According to PBEsol, IrAl2BiO8 in Cmmm, #65 (at the lattice parameters of IrIn2BiO8) has a density of states within about 0.4 eV of the Fermi level of 0.344 states/eV per atom, a spin polarisation near the Fermi level of -4.75 % and a largest spin moment on one atom of 0.770 μB.
According to PBEsol, AlNb$_2$N in P6$_3$/mmc (+2.4% equibiaxial strain in (10$\bar{1}$0)) has a volume of 14.1 Å³/atom.